Q: What does TASK give for V_O near the orthorhombic Hf0.5Zr0.5O2(100)/amorphous SiO2 interface (4.4 Å into the amorphous SiO2 from interface 1, at a site bonded to 2 Si) (remark: one site in one model; not converged with the cell's size; the same calculation in HSE06 missed its lab check)?
A: The Et − EV (+2/0, o-Hf0.5Zr0.5O2) is 3.77 eV.